Calculated properties

According to DFT (LDA), Cu2ZnO4 (I41/amd) (remark: doubtful: it includes the strain energy of another functional's geometry) has an E_f of -0.91 eV/atom. According to DFT-r2SCAN, AgRhCu3 (P2/m) has a polycrystalline longitudinal elastic wave velocity vl of 4.805 km/s, a speed of sound (shear waves, polycrystal) of 2.296 km/s and a Debye temperature (elastic) of 324.9 K. According to SevenNet-l3i5 (machine-learned potential), VHfCN (I41md) has a lowest q = 0 optical phonon frequency ν_opt (minus sign if imaginary) of -122.6 cm^-1. According to DFT-r2SCAN, Ga3AlBN5 (R3m) has a mean atomic volume of 10.1 Å³ per atom.